DFT results

SbAs2P (space group Pm, No. 6) was studied in r2SCAN+rVV10, where its rms displacement of P along the a axis at 298 K equals 0.125 Å, its RMS atomic displacement (P, b axis, 298 K) equals 0.101 Å and its square root of the c-axis mean-square displacement (MSD) of P at 298 K equals 0.114 Å.
BaCuSe2O6 (space group C2/c, No. 15) was studied in r2SCAN meta-GGA, where its rms displacement of Ba along the a axis at 298 K equals 0.120 Å, its RMS atomic displacement (Ba, b axis, 298 K) equals 0.121 Å, its square root of the c-axis mean-square displacement (MSD) of Ba at 298 K equals 0.097 Å, its rms displacement of Cu along the a axis at 298 K equals 0.137 Å, its RMS atomic displacement (Cu, b axis, 298 K) equals 0.090 Å and its square root of the c-axis mean-square displacement (MSD) of Cu at 298 K equals 0.103 Å.
InNaGe2O6 pyroxene was studied in r2SCAN meta-GGA, where its rms displacement of Ge along the a axis at 298 K equals 0.069 Å, its RMS atomic displacement (Ge, b axis, 298 K) equals 0.077 Å, its square root of the c-axis mean-square displacement (MSD) of Ge at 298 K equals 0.071 Å, its rms displacement of O along the a axis at 298 K equals 0.089 Å, its RMS atomic displacement (O, b axis, 298 K) equals 0.102 Å and its square root of the c-axis mean-square displacement (MSD) of O at 298 K equals 0.093 Å.